Computed values

Crystal & Space group & System & Theory & Remark & Total magnetic moment per atom [Bohr magnetons per atom] \\
\hline
MnPd$_5$ & P$\bar{6}$2m, No. 189 & +2.25% shear strain between [1-100] and [11-20] & TM & not the ground state & 0.87 \\